At the r2SCAN+rVV10 shifted to the HSE06 gap level, Mo2SeS3 (space group P3m1) shows a static refractive index n(0) of 3.52, an optical dielectric constant of 12.4, an index of refraction at 589 nm of 4.59, an optical birefringence (λ → ∞) of 0.794, a birefringence at 589 nm of 1.874 and a threshold energy for direct absorption of 1 per micrometer of 1.98 eV.
At the r2SCAN shifted to the HSE06 gap level, Tl2UO4 (space group I4/mmm) shows a static refractive index n(0) of 2.19, an optical dielectric constant of 4.81, an index of refraction at 589 nm of 2.27, an optical birefringence (λ → ∞) of 0.083, a birefringence at 589 nm of 0.078 and an Abbe number Vd of 22.